formula & case & theory & remark & result \\
\hline
a-Co$_{65}$Ti$_{35}$ & rapid quench from the liquid, moments initialised ferromagnetically & PBEsol & a learned potential made the glass & typical d$_{NN}$(Ti–Ti) 2.82 angstrom; typical d(Ti–nearest Co) 2.34 angstrom; typical d$_{NN}$(Co–Co) 2.33 angstrom \\
breaking of the Si-O bond of SiH$_{3}$-OH by the OH⁻ anion in aqueous medium & 1 M etchant, 3 more waters treated explicitly, associative channel & PBE0-D3(BJ)/SMD//B3LYP-D4 & this method missed its lab check & activation free energy at 25 °C (largest rise from the reactants or any earlier minimum) 53.0 kJ mol⁻¹; per-bond log10 TST rate (rate in s⁻¹) for 1 M etchant at T = 25 °C 3.5 \\